First-principles data

PBEsol gives ScAgSe2 [P3m1] (on the lattice of ScAgS2) a calculated energy band gap of 0.6 eV.